MnHg (P4/mmm, No. 123)
functional: r2SCAN
B_0: 79 GPa

HfPdGa (P-62c, No. 190)
functional: PBE
enthalpy of formation: -0.70 eV per atom